* clean Ni(111) surface after uptake of 14.4 Cl atoms/nm², 0.62 nm² cell: r2SCAN+rVV10 (remark: a rebuilt layer, which a real surface needn't reach; its electronic state is in doubt) mean net Bader charge on added Cl coordinated to 3 Ni and lying more than 0.6 Å below at least one of them -0.52 e, mean Cl–Ni bond distance for added Cl coordinated to 3 Ni and lying more than 0.6 Å below at least one of them 2.338 Å
* aqueous oxidation of the Si-H bond of Si(OSiH3)2(SiH3)-H (a cluster model of silicon's native oxide) by H2O2, 3 further explicit waters, etchant at 1 mol/L, multistep oxidation: PBE0-D3(BJ)/SMD//B3LYP-D4 (remark: this method missed its lab check; in ωB97M-V/SMD it lies below a neighboring minimum, so is no barrier from that side) Gibbs free energy difference ΔG at 25 °C of transition state 1 (Si-O formation accompanied by H transfer) with respect to the sum of the isolated reactants 60.8 kJ mol⁻¹